First-principles data

CsCl-type YCu(110) surface, d_slab = 7.3 Å | PET-MAD-S 1.6 (machine-learned potential) | γ_surf: 1.1 J/m2
Pd4Se (space group P-421c), (001) surface, 5.6 Å film | r2SCAN meta-GGA | γ_surf: 1.1 J/m2